Calculated properties

Crystal	Space group	Functional	Remark	Result
Ba4Ir6O19	I23	DFT (r2SCAN)	-	formation energy from the elements -1.57 eV per atom
CsHg5Cl11	C2/m	r2SCAN+rVV10	without LO-TO splitting	maximum zone-center phonon frequency (no LO-TO splitting) 350 cm-1
BaAl2Te2Se2	Cccm	r2SCAN+rVV10	-	average phonon frequency of the Ba atoms 74 cm-1; average phonon frequency of the Al atoms 297 cm-1; average phonon frequency of the Te atoms 103 cm-1; average phonon frequency of the Se atoms 130 cm-1
BaY2ZnO5	Pnma	DFT (r2SCAN)	-	Δa/a0 in percent at a ΔV/V0 of 1% 0.31; percentage b-axis strain at 1% volumetric strain 0.29; linear strain along c (%) per 1% increase in volume 0.40